DFT results

Compound	Case	Functional	Remark	Mean interplanar spacing of cation planes 1 and 2 over both film surfaces, indexed from each surface inwards [Å]	Mean interplanar spacing of cation planes 2 and 3 over both film surfaces, indexed from each surface inwards [Å]	Mean interplanar spacing of cation planes 3 and 4 over both film surfaces, indexed from each surface inwards [Å]	Mean interplanar spacing of cation planes 4 and 5 over both film surfaces, indexed from each surface inwards [Å]	Mean interplanar spacing of cation planes 5 and 6 over both film surfaces, indexed from each surface inwards [Å]	Mean interplanar spacing of cation planes 6 and 7 over both film surfaces, indexed from each surface inwards [Å]
freestanding (011)-oriented nonpolar Pbcn HfO2 thin film with a thickness of 12 cation layers	indexed on a 4.9 × 5.7 × 5.2 Å cell, bare	r2SCAN+rVV10	not checked against measurements	1.551	1.952	1.998	1.882	1.908	1.949